DFT (r2SCAN) gives ZrRu2Si2 (I4/mmm) a unit-cell parameter a of 4.078 angstrom and a cell length c of 9.328 angstrom.

HSE03 predicts that Nb10PtAu (P-1) has an atomic volume of 18 Å³ per atom.

HISS gives molybdenum substituting for arsenic in NaNiAsO4 (R-3) (1 in 6) (remark: doubtful) a calculated largest Eg near the Fermi energy of 2.962 eV.

DFT (PBEsol) gives Cs2RbKCd4P4 (C2/m) an average electron effective mass of 0.04 m0.

rev-vdW-DF2 gives an atomically thin sheet of CrPS4 (C2/m) (1 layer) a net magnetization of 0.5 μB per atom.

hybrid DFT (HSE06) gives a neutral antimony vacancy in AgCu2SbTe4 (I-42m) (40-atom cell, from the pure elements) (remark: doubtful: it includes the strain energy of another functional's geometry) an E_form of 3.0 eV.

vdW-DF3-opt1 gives the (100) surface of BaZrIr (P4/nmm) (9.3 Å film) (remark: doubtful: it includes the strain energy of another functional's geometry) a γ_surf of 1.1 J/m^2.

DFT (PBEsol) gives a neutral oxygen interstitial in La6CO5 (C2/m) (36-atom cell) a near-Fermi-level density of states (DOS, window half-width ≈ 0.4 eV) of 0.326 states/eV per atom.

DFT (PBEsol) gives the (11-20) surface of SrLaCu2Sb2 (P-3m1) (8.8 Å film) a near-Fermi-level density of states (DOS, window half-width ≈ 0.2 eV) of 0.413 states/eV per atom.

DFT (PBEsol) gives the (010) surface of GaAl2AsSb2 (Cm) (4.2 Å film) an EA of 3.8 eV.

DFT (r2SCAN) gives the (010) surface of Nb3As2P (Imm2) (10.2 Å film) an electron work function of 4.7 eV.

hybrid DFT (HSE06) gives YTa2Ni9 (R-3m) a near-Fermi-level density of states (DOS, window half-width ≈ 0.4 eV) of 0.605 states/eV per atom.